First-principles data

At the LAK on r²SCAN geometries level, an O atom (bonded to 1 In, 1 Ga and 2 Zn at 1.90 to 2.25 Å) in amorphous InGaZnO4 (cooled at 3 K/ps) (defect-free, quenched sample 2) (remark: such values missed their lab check; a learned potential made the glass) shows a nuclear quadrupole coupling constant C_Q of ¹⁷O of -2.37 MHz.

At the r2SCAN level, an O atom (bonded to 3 In; 3.02 Å from the defect) at interstitial H (charge -1; as a hydroxyl; nearest metals In at 2.4 Å, Zn at 2.5 Å, In at 2.5 Å, In at 2.8 Å and In at 2.9 Å) in amorphous In-Ga-Zn oxide (In:Ga:Zn = 4:1:1) (remark: such values missed their lab check; a learned potential made the glass; metals trap two of the electrons, and in HSE06 such forms are almost never as stable as charge +1; includes a lasting rearrangement of the glass) shows a nuclear quadrupole coupling constant C_Q of ¹⁷O of 3.20 MHz and a quadrupole asymmetry parameter η of 0.72.

At the LAK on r²SCAN geometries level, an O atom (bonded to 2 In and 2 Zn; 3.53 Å from the defect) at an O vacancy (charge 0; the missing O was bonded to 1 In and 3 Zn; nearest metals Zn at 1.5 Å, Zn at 1.7 Å, Zn at 1.7 Å, Zn at 2.7 Å and In at 3.0 Å) in indium zinc oxide (amorphous, 1 In per 1 Zn) (remark: such values missed their lab check; a learned potential made the glass; it may ionize in a larger cell; includes a lasting rearrangement of the glass; the sign means little, as η is near 1) shows a nuclear quadrupole coupling constant C_Q of ¹⁷O of 0.98 MHz.

According to HSE06 on r²SCAN geometries, an O atom (bonded to 1 In, 1 Ga and 2 Zn; 3.32 Å from the defect) at an O vacancy (charge +2; the missing O was bonded to 2 In and 1 Zn; nearest metals Zn at 2.0 Å, In at 2.4 Å, In at 2.6 Å, In at 3.1 Å and Zn at 3.1 Å) in non-crystalline In–Ga–Zn oxide with [In]:[Ga]:[Zn] = 4:2:3 (remark: such values missed their lab check; a learned potential made the glass) has a nuclear quadrupole coupling constant C_Q of ¹⁷O of -4.17 MHz.

At the LAK on r²SCAN geometries level, an O atom (bonded to 3 Ga and 1 Zn; 2.29 Å from the defect) at an O vacancy holding one H (charge -1; as H on metal; the missing O was bonded to 3 Ga; nearest metals Ga at 1.8 Å, Ga at 2.0 Å, Ga at 2.3 Å, In at 2.8 Å and Ga at 2.9 Å) in non-crystalline In–Ga–Zn oxide with [In]:[Ga]:[Zn] = 1:4:1 (remark: such values missed their lab check; a learned potential made the glass; metals trap two of the electrons, and in HSE06 such forms are almost never as stable as charge +1; includes a lasting rearrangement of the glass) shows a nuclear quadrupole coupling constant C_Q of ¹⁷O of 4.12 MHz.

According to r2SCAN, an O atom (bonded to 3 In and 1 Zn; 3.46 Å from the defect) at interstitial H (charge -1; as H on metal; nearest metals Ga at 1.6 Å, Ga at 2.1 Å, Ga at 3.1 Å, In at 3.2 Å and In at 3.2 Å) in non-crystalline In–Ga–Zn oxide with [In]:[Ga]:[Zn] = 3:1:1 (remark: such values missed their lab check; a learned potential made the glass; usually not the lowest form at this charge) has a nuclear quadrupole coupling constant C_Q of ¹⁷O of 2.86 MHz and a quadrupole asymmetry parameter η of 0.75.

At the r²SCAN with semicore states level, an O atom (bonded to 4 In at 2.06 to 2.18 Å) in non-crystalline In–Ga–Zn oxide with [In]:[Ga]:[Zn] = 3:2:1 (undefected host, quenched structure no. 1) (remark: such values missed their lab check; a learned potential made the glass) shows a nuclear quadrupole coupling constant C_Q of ¹⁷O of -2.09 MHz.

According to r2SCAN, an O atom (neighbours Zn at 1.96 Å (which has 4 O), In at 2.05 Å (4 O), Zn at 2.13 Å (5 O), In at 2.15 Å (6 O); 3.6 Å from the defect) at an O vacancy holding one H (charge -1; as H on metal; the missing O was bonded to 1 In and 2 Zn; nearest metals Zn at 1.9 Å, Zn at 2.2 Å, In at 2.4 Å, In at 2.8 Å and Zn at 3.1 Å) in non-crystalline In–Ga–Zn oxide with [In]:[Ga]:[Zn] = 2:1:3 (remark: such values missed their lab check; a learned potential made the glass; it may ionize in a larger cell; metals trap two of the electrons, and in HSE06 such forms are almost never as stable as charge +1) has a nuclear quadrupole coupling constant C_Q of ¹⁷O of 2.78 MHz and a quadrupole asymmetry parameter η of 0.69.

According to r2SCAN, an O atom (bonded to 3 In and 1 Zn at 2.04 to 2.25 Å) in non-crystalline In–Ga–Zn oxide with [In]:[Ga]:[Zn] = 2:1:1 (undefected host, quenched structure no. 3) (remark: such values missed their lab check; a learned potential made the glass) has a nuclear quadrupole coupling constant C_Q of ¹⁷O of -3.98 MHz and a quadrupole asymmetry parameter η of 0.22.

At the LAK on r²SCAN geometries level, an O atom (bonded to 2 In and 3 Zn; 3.41 Å from the defect) at interstitial H (charge -1; as a hydroxyl; nearest metals Zn at 2.5 Å, Zn at 2.5 Å, Zn at 2.6 Å, Zn at 2.6 Å and In at 2.7 Å) in indium zinc oxide (amorphous, 1 In per 2 Zn) (remark: such values missed their lab check; a learned potential made the glass; it may ionize in a larger cell; metals trap two of the electrons, and in HSE06 such forms are almost never as stable as charge +1) shows a nuclear quadrupole coupling constant C_Q of ¹⁷O of 2.69 MHz.

According to HSE06 on r²SCAN geometries, an O atom (bonded to 1 In, 1 Ga and 1 Zn; 3.96 Å from the defect) at an O vacancy (charge 0; the missing O was bonded to 3 Ga; nearest metals Ga at 1.6 Å, Ga at 1.6 Å, Ga at 2.4 Å, Ga at 3.2 Å and Zn at 3.4 Å) in non-crystalline In–Ga–Zn oxide with [In]:[Ga]:[Zn] = 1:2:1 (remark: such values missed their lab check; a learned potential made the glass) has a nuclear quadrupole coupling constant C_Q of ¹⁷O of 5.90 MHz.

At the r²SCAN with semicore states level, an O atom (bonded to 1 Ga and 2 Zn at 1.83 to 1.95 Å) in amorphous In-Ga-Zn oxide (In:Ga:Zn = 1:3:6) (defect-free, quenched sample 2) (remark: such values missed their lab check; a learned potential made the glass; the sign means little, as η is near 1) shows a nuclear quadrupole coupling constant C_Q of ¹⁷O of -4.02 MHz.

At the HSE06 on r²SCAN geometries level, an O atom (bonded to 4 In at 2.09 to 2.22 Å) in amorphous form of In₂O₃ (undefected host, quenched structure no. 4) (remark: such values missed their lab check; a learned potential made the glass) shows a nuclear quadrupole coupling constant C_Q of ¹⁷O of 2.96 MHz.

According to HSE06 on r²SCAN geometries, an O atom (bonded to 2 In and 2 Zn at 1.94 to 2.45 Å) in non-crystalline In–Ga–Zn oxide with [In]:[Ga]:[Zn] = 2:1:2 (undefected host, quenched structure no. 1) (remark: such values missed their lab check; a learned potential made the glass; the sign means little, as η is near 1) has a nuclear quadrupole coupling constant C_Q of ¹⁷O of 0.90 MHz.

At the LAK on r²SCAN geometries level, an O atom (bonded to 1 In and 3 Zn; 3.66 Å from the defect) at an O vacancy holding one H (charge +1; as H on metal; the missing O was bonded to 1 In and 3 Zn; nearest metals Zn at 2.0 Å, Zn at 2.0 Å, In at 2.4 Å, Zn at 2.4 Å and Zn at 3.2 Å) in indium zinc oxide (amorphous, 1 In per 3 Zn) (remark: such values missed their lab check; a learned potential made the glass; the sign means little, as η is near 1) shows a nuclear quadrupole coupling constant C_Q of ¹⁷O of -1.40 MHz.

According to r2SCAN, an O atom (bonded to 3 In at 2.08 to 2.14 Å) in indium zinc oxide (amorphous, 2 In per 1 Zn) (undefected host, quenched structure no. 2) (remark: such values missed their lab check; a learned potential made the glass) has a nuclear quadrupole coupling constant C_Q of ¹⁷O of 3.93 MHz and a quadrupole asymmetry parameter η of 0.47.

According to r²SCAN with semicore states, an O atom (bonded to 2 In and 1 Ga at 1.85 to 2.25 Å) in indium gallium oxide (amorphous, 1 In per 1 Ga) (undefected host, quenched structure no. 1) (remark: such values missed their lab check; a learned potential made the glass) has a nuclear quadrupole coupling constant C_Q of ¹⁷O of -5.16 MHz.

According to HSE06 on r²SCAN geometries, an O atom (bonded to 1 In and 2 Zn; to 1 In and 3 Zn without the defect; 1.64 Å from the defect) at interstitial H (charge +1; as a hydroxyl; nearest metals Zn at 2.4 Å, Zn at 2.4 Å, Zn at 2.5 Å, Zn at 2.7 Å and Zn at 2.8 Å) in non-crystalline In–Ga–Zn oxide with [In]:[Ga]:[Zn] = 1:1:4 (remark: such values missed their lab check; a learned potential made the glass; the sign means little, as η is near 1) has a nuclear quadrupole coupling constant C_Q of ¹⁷O of 4.23 MHz.

According to LAK on r²SCAN geometries, an O atom (bonded to 3 Ga; 3.21 Å from the defect) at interstitial H (charge -1; as a hydroxyl; nearest metals Ga at 2.6 Å, Ga at 2.6 Å, Ga at 2.7 Å, Ga at 2.8 Å and Ga at 2.8 Å) in indium gallium oxide (amorphous, 1 In per 5 Ga) (remark: such values missed their lab check; a learned potential made the glass; metals trap two of the electrons, and in HSE06 such forms are almost never as stable as charge +1; includes a lasting rearrangement of the glass) has a nuclear quadrupole coupling constant C_Q of ¹⁷O of 4.54 MHz.